Calculated properties

ErMnNi4 (space group F-43m), silicon dissolved at low concentration / r²SCAN (remark: it replaces Ni) / heat of solution at saturation 0.36 eV / change of volume 0.5 Å³ per solute atom
palladium silicide (space group P-62m), selenium dissolved at low concentration / r²SCAN (remark: it replaces Si) / heat of solution at saturation 0.30 eV / change of volume 7.4 Å³ per solute atom
CuAu-I-type platinum manganese, vanadium dissolved at low concentration / r²SCAN (remark: it replaces Mn) / heat of solution at saturation 0.15 eV / change of volume 0.0 Å³ per solute atom / solute moment 2.2 μB
Sb4Te3 (space group R-3m), dilute Al solute / r2SCAN+rVV10 (remark: it replaces Sb) / heat of solution at saturation 0.38 eV / change of volume -10.1 Å³ per solute atom
MnB (space group Cmcm), dilute Al solute / r²SCAN (remark: it replaces Mn) / heat of solution at saturation 0.57 eV / change of volume 1.2 Å³ per solute atom
famatinite-type Cu3AsSe4, manganese dissolved at low concentration / r²SCAN (remark: it replaces As) / heat of solution at saturation 0.17 eV / change of volume -4.1 Å³ per solute atom / solute moment 3.9 μB
L12 ScAl3 (space group Pm-3m), dilute Ga solute / r²SCAN (remark: it replaces Al) / heat of solution at saturation -0.01 eV / change of volume -0.8 Å³ per solute atom
Co3NiSi8 (space group Pm-3m), phosphorus dissolved at low concentration / r²SCAN (remark: it replaces Si) / heat of solution at saturation 0.32 eV / change of volume -0.9 Å³ per solute atom / strongest binding with a neighbouring vacancy 0.32 eV
Ag2HgSnSe4 (space group Pmn21), dilute Cu solute / r2SCAN+rVV10 (remark: it replaces Ag) / heat of solution at saturation 0.09 eV / change of volume -13.4 Å³ per solute atom
Zr3V3C (space group Fd-3m), aluminum dissolved at low concentration / r²SCAN (remark: it replaces V) / heat of solution at saturation -0.13 eV / change of volume 2.8 Å³ per solute atom
Y5Sn3 (space group P63/mcm), sulfur dissolved at low concentration / r²SCAN (remark: it replaces Sn) / heat of solution at saturation 1.40 eV / change of volume -12.8 Å³ per solute atom
α-yttrium dicarbide, aluminum dissolved at low concentration / r²SCAN (remark: it replaces C) / heat of solution at saturation 2.64 eV / change of volume 8.4 Å³ per solute atom / strongest binding with a neighbouring vacancy 0.24 eV
η-AuSn4 (space group Ccce), dilute Ge solute / r²SCAN (remark: it replaces Sn) / heat of solution at saturation 0.41 eV / change of volume -6.9 Å³ per solute atom
ScPd2Ga (space group Fm-3m), dilute Sn solute / r²SCAN (remark: it replaces Ga) / heat of solution at saturation 0.07 eV / change of volume 6.6 Å³ per solute atom
TiNbN2 (space group P4/mmm), aluminum dissolved at low concentration / r²SCAN (remark: it replaces Nb) / heat of solution at saturation 0.21 eV / change of volume -4.9 Å³ per solute atom
FeSi-type cobalt monosilicide, platinum dissolved at low concentration / r²SCAN (remark: it replaces Co) / heat of solution at saturation 0.92 eV / change of volume 7.2 Å³ per solute atom
Ta5B6 (space group Cmmm), bismuth dissolved at low concentration / r²SCAN (remark: it replaces Ta) / heat of solution at saturation 6.92 eV / change of volume 8.4 Å³ per solute atom
L12 Mn3Ge (space group Pm-3m), dilute Si solute / r²SCAN (remark: it replaces Ge) / heat of solution at saturation 0.20 eV / change of volume -4.4 Å³ per solute atom
Sr3Ir4Ga4 (space group I-43m), bismuth dissolved at low concentration / r²SCAN (remark: it replaces Ga) / heat of solution at saturation 2.33 eV / change of volume 13.4 Å³ per solute atom
trititanium aluminide (space group Pmmn), tin dissolved at low concentration / r²SCAN (remark: it replaces Al) / heat of solution at saturation 0.08 eV / change of volume 5.3 Å³ per solute atom
CsCl-type nickel monoaluminide, rhodium dissolved at low concentration / r²SCAN (remark: it replaces Ni) / heat of solution at saturation 0.25 eV / change of volume 3.8 Å³ per solute atom
HfRhGa (space group P-62m), tin dissolved at low concentration / r²SCAN (remark: it replaces Ga) / heat of solution at saturation -0.18 eV / change of volume 5.8 Å³ per solute atom
titanium diantimonide (space group I4/mcm), copper dissolved at low concentration / r²SCAN (remark: it replaces Ti) / heat of solution at saturation 1.27 eV / change of volume 1.6 Å³ per solute atom
NaCl-type praseodymium arsenide, copper dissolved at low concentration / r2SCAN+rVV10 (remark: it replaces As) / heat of solution at saturation 0.45 eV / change of volume -1.7 Å³ per solute atom